At the LAK on r2SCAN geometries level, a Zn atom (bonded to 5 O; 2.62 Å from the defect) at interstitial H (charge -1; as a hydroxyl; nearest metals Zn at 2.5 Å, Zn at 2.6 Å, In at 2.6 Å, In at 2.8 Å and Ga at 2.9 Å) in amorphous InGaZnO4 (remark: such values missed their lab check; a learned potential made the glass; metals trap two of the electrons, and in HSE06 such forms are almost never as stable as charge +1; includes a lasting rearrangement of the glass) shows a ⁶⁷Zn NMR quadrupolar coupling parameter C_Q of -6.5 MHz.